- a bilayer of H-MoSTe (S-Mo-Te from the bottom) on H-MoSTe (Te-Mo-S from the bottom) with its upper layer shifted 5/6 of the cell's long diagonal from AbA AcA stacking, sites lettered from the bottom, anions in capitals, AbA BaB is at 1/3: r2SCAN+rVV10 (remark: not checked against measurements) energy relative to AbA BaB stacking 46.36 meV per unit cell, interlayer distance between facing atomic planes 3.369 Å
- bilayer of H-WSTe (S-W-Te from the bottom) in AbA AcA stacking, stacking written from the bottom layer up, anion sites capitalized: rev-vdW-DF2 (remark: not checked against measurements; rough, as the gap is nearly or fully closed; sensitive to the choice of valence shells) energy relative to AbA BaB stacking 82.19 meV per unit cell, interlayer distance between facing atomic planes 3.813 Å
- a bilayer of H-MoSeTe (Te-Mo-Se from the bottom) on H-MoSeTe (Se-Mo-Te from the bottom) with its upper layer shifted 7/12 of the cell's long diagonal from AbA AcA stacking, sites lettered from the bottom, anions in capitals, AbA BaB is at 1/3: r2SCAN+rVV10 (remark: not checked against measurements) energy relative to AbA BaB stacking 40.57 meV per unit cell, interlayer distance between facing atomic planes 3.854 Å
- antiparallel bilayer of H-WTe2 in AbA CbC stacking, stacking written from the bottom layer up, anion sites capitalized: optB86b-vdW (remark: not checked against measurements; sensitive to the choice of valence shells) energy relative to AbA BaB stacking 47.54 meV per unit cell, interlayer distance between facing atomic planes 3.644 Å
- bilayer of H-WSeTe (Se-W-Te from the bottom) in AbA CbC stacking, stacking written from the bottom layer up, anion sites capitalized: DFT (LDA) (remark: not checked against measurements) energy relative to AbA BaB stacking 49.28 meV per unit cell, interlayer distance between facing atomic planes 3.395 Å, dipole potential step (upper vacuum relative to lower vacuum) 1185.3 mV, interlayer shear mode of rigid layers 8.0 cm⁻¹, layer-breathing mode (LBM) frequency for rigid layers 20.2 cm⁻¹